{"compound": "bare cubic TaN(100), distorted", "system": "surface Ta atom (bonded to 5 N, and to O and C of the adsorbate; 0.6 Å below the adsorbate-free surface's top heavy atom; one of 2 alike) beside intact adsorbed Mo(CO)6, coverage 0.65 per nm²", "method": "r2SCAN ΔSCF on r2SCAN+rVV10 geometries", "remark": "its lab check passed, but had no case like this; the thin slab distorts; the surface is metastable, as it has a lower form; the slab is probably too thin, so it may be 0.4 eV off", "Ta 4f7/2 binding energy shift relative to the substrate peak [eV]": 0.11, "initial-state part of BE(Ta 4f7/2) − BE(substrate Ta 4f7/2) [eV]": 0.08, "core-hole screening contribution to the Ta 4f7/2 BE shift relative to the substrate signal [eV]": 0.03}